DFT results

According to r2SCAN on r2SCAN+rVV10 geometries, a surface Mo atom (bonded to 10 Mo, and to Cl of the adsorbate; level with the adsorbate-free surface's top heavy atom; one of 9 alike) beside reacted SnCl4 (split into Sn (on Mo) and 4 × Cl (on Mo)) on bare Mo(110) (coverage 0.89 per nm²) (remark: other products may be lower) has a Bader charge of Mo (ground state) of 0.15 e, a Bader charge of Mo (with the core hole, counting its charge) of -0.28 e and a range of the initial-state Mo 3d5/2 shifts over the like atoms (highest less lowest) of 0.06 eV.